Simulation summary

Compound, Symmetry, Case, Theory, Remark, ΔE_sub [eV]
Ga3AlN4, Pm, "lead substituting for aluminum (Pb_Al), 1 in every 4 substituted", MACE-MPA-0 (machine-learned potential), -, 5.50
1T-SnS2, -, "nitrogen substituting for sulfur (N_S), doped at 1 in 18, biaxially strained by +1.6% in the (0001) plane", PBE+D3(BJ), -, 3.09
Na3CaYSe4, P-43m, "strontium substituting for yttrium (Sr_Y), 1 in every 4 substituted", PET-OMat-S+D3(BJ) (machine-learned potential), -, 0.62
HfZrS4, P2/m, "antimony substituting for hafnium (Sb_Hf), 1 in every 4 substituted", PBE+D3(BJ), -, 4.69
Nowotny–Juza LiZnP, -, "lead substituting for lithium (Pb_Li), 1 in every 16 substituted", PBE, doubtful: it includes the strain energy of another functional's geometry, 4.75
RuIr3O8, Cmmm, "Bi substituting for Ir (site 2 of 2), 1 in 6", MACE-MPA-0 (machine-learned potential), -, -0.02
LaY2LuO6, P3m1, "tin substituting for lutetium (Sn_Lu), 1 in every 4 substituted", r2SCAN, doubtful, 6.51
Ti2CTe2, I4/mmm, "Sb substituting for Te, 1 in 10", r2SCAN+SOC, doubtful: it includes the strain energy of another functional's geometry, 0.95
InGaP2, P3m1, "lead substituting for indium (Pb_In) (site 3 of 3), 1 in every 9 substituted", PET-OMat-S (machine-learned potential), -, 1.33
Na2Cd3S4, P-43m, "magnesium substituting for sodium (Mg_Na) (site 2 of 2), 1 in every 8 substituted", PET-OMat-S (machine-learned potential), -, -0.26
Ga2AlAs2Sb, P3m1, "Te substituting for As (next to 3 Al and 1 Ga), 1 in 8", PBEsol, doubtful, 0.70
In3PSb2, P3m1, "Cd substituting for In (next to 1 P and 3 Sb), 1 in 12", PBE+D3(BJ), -, 0.43
TiP-type ZrAs, P63/mmc, "Si substituting for As (site 2 of 2), 1 in 16", PBE, -, 1.09
Cs2GeCS, P-6m2, "antimony substituting for germanium (Sb_Ge), 1 in every 7 substituted", PET-OMAD-S (machine-learned potential), -, 0.30
BaCaNb2O6, P4mm, "sodium substituting for calcium (Na_Ca), 1 in every 4 substituted", PBEsol, doubtful: it includes the strain energy of another functional's geometry, 0.84
K5CuSb2, R-3m, "sulfur substituting for antimony (S_Sb), (0001) biaxial strain ε∥ = +1.2% (ordered-cell indexing), 1 of 8 sublattice sites", LDA, doubtful: it includes the strain energy of another functional's geometry, -0.62
CuAu-ordered CuInSe2, -, "tin substituting for indium (Sn_In), 1 in every 8 substituted", PET-OMAD-S (machine-learned potential), -, 0.82
Ti4CN3, R-3m, "oxygen substituting for carbon (O_C), 1 in every 4 substituted", PBEsol, -, -3.68
Sb2S3, C2/m, "bromine substituting for sulfur (Br_S) (3-fold site), 1 in every 18 substituted", PBE+D3(BJ), -, 0.29
cubic AlN, F-43m, "carbon substituting for nitrogen (C_N), 1 in every 27 substituted", r2SCAN, -, 5.18
MgCd3ZnTe5, Cm, "chlorine substituting for tellurium (Cl_Te) (next to 1 Cd and 3 Mg), 1 in every 15 substituted", LDA, doubtful: it includes the strain energy of another functional's geometry, -0.01
Hf2S2SeTe, P3m1, "yttrium substituting for hafnium (Y_Hf) (6-fold site), 1 in every 8 substituted", rVV10, -, -0.53
Y2TaNbO8, C2, "Hf substituting for Y (site 2 of 2), 1 in 4", PET-OMat-S (machine-learned potential), -, 1.33
Ga5Al2As7, Cm, "germanium substituting for gallium (Ge_Ga) (site 2 of 5), 1 in every 15 substituted", PET-MAD-S 1.6+D3(BJ) (machine-learned potential), -, 1.04
4H-PbI2, P63mc, "In substituting for Pb, 1 in 8", PBE+D3, doubtful: it includes the strain energy of another functional's geometry, 0.77
CaB3C3, R3m, "zirconium substituting for calcium (Zr_Ca), 1 in every 4 substituted", r2SCAN, -, -0.57
PdTeSe, P3m1, "chlorine substituting for selenium (Cl_Se), 1 in every 9 substituted", PET-OMat-S (machine-learned potential), -, -0.37
NaScO2, R-3m, "magnesium substituting for sodium (Mg_Na), doped at 1 in 7, biaxially strained by +4.5% in the (0001) plane", SevenNet-l3i5 (machine-learned potential), -, 0.78
ZnTe, F-43m, "lithium substituting for zinc (Li_Zn), 1 in every 16 substituted", MACE-MPA-0+D3(BJ) (machine-learned potential), -, -0.57
HgBa2CuO4, P4/mmm, "Bi substituting for Hg, 1 in 4", PBEsol, doubtful: it includes the strain energy of another functional's geometry, 0.19
Ni8GeSi3, Pm, "zinc substituting for nickel (Zn_Ni) (site 5 of 8), 1 in every 16 substituted", r2SCAN+rVV10, doubtful: it includes the strain energy of another functional's geometry, 1.29
SnSi3C4, P3m1, "boron substituting for carbon (B_C) (site 1 of 4), (0001) biaxial strain ε∥ = -1.5% (ordered-cell indexing), 1 of 16 sublattice sites", PET-OMAD-S (machine-learned potential), -, 1.70